## InGaN2 in P-4m2
DFT (PBEsol) results
unit cell dimension a: 3.336 Å
unit-cell edge length c: 4.784 Å